{"compound": "the aqueous oxidation of the Si-P bond of SiH2(OH)-PH2 (a cluster model of phosphorus-doped silicon) by HO2⁻", "system": "3 further explicit waters, etchant at 1 mol/L, multistep oxidation", "method": "ωB97M-V/SMD//B3LYP-D4", "remark": "this method missed its lab check", "effective activation Gibbs energy at 25 °C (maximum rise above the lowest preceding minimum, reactants included) [kJ/mol]": 47.8, "log10 k (Eyring, per bond, k in s⁻¹, 25 °C, 1 M etchant)": 4.4, "base-10 logarithm of the second-order rate constant per bond in L/(mol·s) from the Eyring equation at 25 °C and infinite dilution": 6.9}
{"compound": "aqueous-phase reaction Si(GeH3)(SiH3)(OH)-SiH3 + F⁻ (Si–Si cleavage, SiGe cluster model)", "system": "explicit solvation by 3 further H2O, 1 mol dm⁻³ etchant, by an associative mechanism", "method": "r2SCAN-D4/SMD//B3LYP-D4", "remark": "this method missed its lab check", "effective activation Gibbs energy at 25 °C (maximum rise above the lowest preceding minimum, reactants included) [kJ/mol]": 69.3, "log10 k (Eyring, per bond, k in s⁻¹, 25 °C, 1 M etchant)": 0.7}
{"compound": "the aqueous cleavage of the Ge-Si bond of Ge(SiH3)3-SiH3 (a cluster model of SiGe) by OH⁻", "system": "3 further explicit waters, etchant at 1 mol/L, direct path with no adduct", "method": "ωB97M-V/SMD//B3LYP-D4", "remark": "this method missed its lab check; ωB97M-V's barriers for Ge and SiGe are far above those from measured etch rates", "effective activation Gibbs energy at 25 °C (maximum rise above the lowest preceding minimum, reactants included) [kJ/mol]": 133.6, "log10 k (Eyring, per bond, k in s⁻¹, 25 °C, 1 M etchant)": -10.6, "base-10 logarithm of the second-order rate constant per bond in L/(mol·s) from the Eyring equation at 25 °C and infinite dilution": -10.6}
{"compound": "wet-etch reaction in which aqueous HF2⁻ breaks the Si-Si bond of silicon modeled as a SiH(SiH3)(OH)-SiH3 cluster", "system": "1 M etchant, 3 more waters treated explicitly, associative channel, distinct from the lowest-lying path found", "method": "ωB97M-V/SMD//B3LYP-D4", "remark": "this method missed its lab check", "effective activation Gibbs energy at 25 °C (maximum rise above the lowest preceding minimum, reactants included) [kJ/mol]": 69.2}
{"compound": "aqueous Si(CH3)(OH)2-NHSiH3 + HF reaction (Si–N cleavage, SiCN cluster model)", "system": "explicit solvation by 3 further H2O, 1 mol dm⁻³ etchant, by an associative mechanism", "method": "ωB97M-V/SMD//B3LYP-D4", "remark": "this method missed its lab check; ωB97M-V's Si-N barriers are far below those from measured etch rates", "effective activation Gibbs energy at 25 °C (maximum rise above the lowest preceding minimum, reactants included) [kJ/mol]": 49.1, "log10 k (Eyring, per bond, k in s⁻¹, 25 °C, 1 M etchant)": 4.2, "base-10 logarithm of the second-order rate constant per bond in L/(mol·s) from the Eyring equation at 25 °C and infinite dilution": 4.2}
{"compound": "silicon–carbon bond scission by the HF2⁻ ion in water for SiC or SiCO modeled as the cluster Si(OH)2F-CH2SiH3", "system": "explicit solvation by 3 further H2O, 1 mol dm⁻³ etchant, by an associative mechanism", "method": "LC-ωPBE-D3(BJ)/SMD//B3LYP-D4", "remark": "this method missed its lab check", "effective activation Gibbs energy at 25 °C (maximum rise above the lowest preceding minimum, reactants included) [kJ/mol]": 143.1, "log10 k (Eyring, per bond, k in s⁻¹, 25 °C, 1 M etchant)": -12.3}
{"compound": "the aqueous cleavage of the Si-N bond of Si(NH2)2F-NHSiH3 (a cluster model of silicon nitride) by water", "system": "2 further explicit waters, in pure water, associative path", "method": "DLPNO-CCSD(T)/CBS//B3LYP-D4 plus ωB97M-V/SMD solvation", "remark": "this method missed its lab check; ωB97M-V's Si-N barriers are far below those from measured etch rates", "effective activation Gibbs energy at 25 °C (maximum rise above the lowest preceding minimum, reactants included) [kJ/mol]": 80.4, "common logarithm of the transition-state theory (TST) rate per bond per second in pure water at 25 °C": -1.3}
{"compound": "OH⁻-induced splitting of the Si–N bond of the water-solvated silicon nitride cluster Si(NH2)(OH)2-NHSiH3", "system": "explicit solvation by 3 further H2O, 1 mol dm⁻³ etchant, by an associative mechanism", "method": "LC-ωPBE-D3(BJ)/SMD//B3LYP-D4", "remark": "this method missed its lab check; probably overstates the barrier, as another protonated group would leave first; ωB97M-V's Si-N barriers are far below those from measured etch rates", "effective activation Gibbs energy at 25 °C (maximum rise above the lowest preceding minimum, reactants included) [kJ/mol]": 50.9, "log10 k (Eyring, per bond, k in s⁻¹, 25 °C, 1 M etchant)": 3.9}
{"compound": "breaking of the In-O bond in a cluster model of In2O3, In(OH)F(H2O)-OIn(OH)2(H2O), by aqueous H2O2 along a pathway that preserves the latter's O-O bond", "system": "1 M etchant, 3 extra explicit solvent waters, competing path to the lowest found, bond from metal to incoming group forms first", "method": "ωB97M-V/C-PCM//B3LYP-D4", "remark": "this method missed its lab check; the metal has fewer neighbors than in many solids, so may react far more easily than its film; the metal may hold too few waters; ωB97M-V's barriers on metals are below measured ones; forms with a further bridge, which can be much lower, were left out", "effective activation Gibbs energy at 25 °C (maximum rise above the lowest preceding minimum, reactants included) [kJ/mol]": 58.8}
{"compound": "Si-O hydrolysis step in acidic wet etching of SiO2 (modeled by the Si(OH)3-OSiH3 cluster) with aqueous H3O⁺", "system": "1 M etchant, 3 more waters treated explicitly, associative channel, distinct from the lowest-lying path found", "method": "PBE0-D3(BJ)/SMD//B3LYP-D4", "remark": "this method missed its lab check; probably too high, as the hydronium must stay beside the bond", "effective activation Gibbs energy at 25 °C (maximum rise above the lowest preceding minimum, reactants included) [kJ/mol]": 90.3}
{"compound": "Si-N cleavage reaction in the SiN_x wet etch by aqueous NH3 (model cluster Si(NHSiH3)2(OH)-NHSiH3)", "system": "explicit solvation by 3 further H2O, 1 mol dm⁻³ etchant, by an associative mechanism", "method": "LC-ωPBE-D3(BJ)/SMD//B3LYP-D4", "remark": "this method missed its lab check; ωB97M-V's Si-N barriers are far below those from measured etch rates", "effective activation Gibbs energy at 25 °C (maximum rise above the lowest preceding minimum, reactants included) [kJ/mol]": 88.4, "log10 k (Eyring, per bond, k in s⁻¹, 25 °C, 1 M etchant)": -2.7}
{"compound": "HF2⁻-induced splitting of the Si–N bond of the water-solvated silicon nitride cluster Si(NH2)2F-NH2", "system": "1 M etchant, 3 more waters treated explicitly, associative channel, distinct from the lowest-lying path found", "method": "ωB97M-V/C-PCM//B3LYP-D4", "remark": "this method missed its lab check; ωB97M-V's Si-N barriers are far below those from measured etch rates", "effective activation Gibbs energy at 25 °C (maximum rise above the lowest preceding minimum, reactants included) [kJ/mol]": 62.1}